Computed values

formula & system & functional & remark & result \\
\hline
OH adsorbed on Si-terminated IrSi(011) (axes b < a < c) precovered with 5.1 OH per nm² & slab area 1.57 × 10⁻¹⁴ cm² per cell & r²SCAN+rVV10//rev-vdW-DF2 & the same calculation in rev-vdW-DF2 missed its lab check on clean surfaces; the layer rearranges into a higher form than its reference, and a lower one may exist & formation energy (against H2O(g) and H2(g)) -0.13 eV; change in adsorption energy from the clean surface (positive if weaker) 1.30 eV \\
H interstitial in the interfacial region of Al$_2$O$_3$ on In-terminated (001) InP & 4.4 Å into the amorphous Al2O3 from interface 1, the upper cation-terminated (001) face of InP against Al2O3, bonded to 1 O at charge +1, bonded to 2 Al at charge -1, Fermi level at the VBM of InP, against H2 molecules & HSE06 & one site in one model; not checked against measurements & formation energy (charge 0) 2.32 eV; formation energy (charge -1) 2.92 eV \\
Ti(CH3)Cp2 adsorbed on Si/Ti-terminated Ti5Si3(0001) & - & rev-vdW-DF2 & this method missed its lab check; the program warned about an electronic state; an adsorbate's ring lies on the surface, and has nearly left its metal; some starts fell apart, so it may be short-lived & formation energy (against Ti(s), CH4(g) and H2(g)) 7.25 eV \\
In substituting for Hf near the a-HfO$_2$/a-InGa$_3$Zn$_2$O$_8$ interface & in a-HfO$_2$ at 5.7 Å from interface 2, site with 7 bonds to O, E$_F$ set at the a-InGa$_3$Zn$_2$O$_8$ valence-band edge, against tetragonal In and hcp Hf phases & r²SCAN & one site in one model; includes a wider rearrangement of the stack; not checked against measurements & formation energy (charge -1) 7.58 eV \\
Ti(N(CH3)2)3Cp adsorbed on Si-terminated C54-TiSi2(111) precovered with 2.8 (Cp) per nm² & slab area 1.82 × 10⁻¹⁴ cm² per cell & optB88-vdW//rev-vdW-DF2 & the same calculation in rev-vdW-DF2 missed its lab check on clean surfaces & formation energy (against Ti(N(CH3)2)3Cp(g)) -0.95 eV \\
an O vacancy in amorphous In-Ga-Sn oxide (In:Ga:Sn = 1:1:1) & mean over sites, Fermi level at the conduction band minimum, against ½O2 & HSE06 (relaxed in HSE06) & a learned potential made the glass; not checked against measurements; some of its traps are shallow in r2SCAN, and may ionise in a larger cell & formation energy (charge 0) 3.09 eV \\
SiH$_3$SiH$_2$ on Ru(0001) with 11.8 preadsorbed F atoms per nm² & slab area 1.02 × 10⁻¹⁴ cm² per cell & r²SCAN+rVV10//rev-vdW-DF2 & the same calculation in rev-vdW-DF2 missed its lab check on clean surfaces; an adsorbed state may be short-lived & formation energy (against SiH4(g) and H2(g)) -1.54 eV \\
one C atom replacing Si in the vicinity of the SiO$_2$/4H-SiC(11$\bar{2}$0) interface & 2.1 Å into the amorphous SiO2 from interface 2, at a site bonded to 4 O, Fermi level at the VBM of 4H-SiC, against graphite and Si & HISS & one site in one model; not converged with the cell's size; not checked against measurements & formation energy (charge +2) 5.54 eV \\
oxygen vacancy (V_O) close to the interface between amorphous La$_2$O$_3$ and amorphous SiO$_2$ & depth 1.5 Å in a-La$_2$O$_3$ from interface 2, site with 4 La bonds, Fermi level at the a-La$_2$O$_3$ valence-band maximum, referenced to O$_2$ molecules & HSE06 & one site in one model; a lower electronic state wasn't relaxed; not converged with the cell's size; not checked against measurements & formation energy (charge 0) 6.12 eV \\
fluorine substituting for oxygen in amorphous indium zinc oxide with In:Zn = 1:5 & O site with Zn nearest neighbors at 1.96, 1.99, 2.01 and 2.09 Å before doping, E$_C$ − E$_F$ = 0, energies referred to ½F$_2$ and ½O$_2$ & HSE06 & a learned potential made the glass; not checked against measurements; one site in one model; includes a lasting rearrangement of the glass & formation energy (charge +1) -1.79 eV \\
Ir(PF$_3$)$_4$ on Ir(111) with 5.0 preadsorbed P atoms per nm² & slab area 1.61 × 10⁻¹⁴ cm² per cell & RPBE//rev-vdW-DF2 & the same calculation in rev-vdW-DF2 missed its lab check on clean surfaces & formation energy (against Ir(s), HF(g), PH3(g) and H2(g)) -4.83 eV \\
CHCHCHCCH on Al-terminated NiAl(100) & - & r²SCAN+rVV10//rev-vdW-DF2 & the same calculation in rev-vdW-DF2 missed its lab check & formation energy (against CH4(g) and H2(g)) 4.99 eV \\